Simulation summary

According to DFT-r2SCAN, B4N2AsP in Pm, no. 6 (remark: doubtful: the cell and its end members may not have kept one structure) has a mixing enthalpy with respect to Pmn21 B2NP and Pmn21 B2NAs of 7.060 meV/atom.